Simulation summary

Formula	Space group	System	observed	Functional	Theoretical E_gap [eV]
tin(II) iodide (SnI2)	P3m1	-	SnI2 (C2/m): band gap = 2.4 eV	DFT-HSE06	2.33
Sr4MgS5	I4/mmm	-	-	DFT-PBEsol	2.15
Rb2PdS2	Immm	+1% uniaxial strain along [100]	-	DFT-PBEsol	1.04
In3Ga2P4Sb	R3m	-	-	DFT-r2SCAN	0.00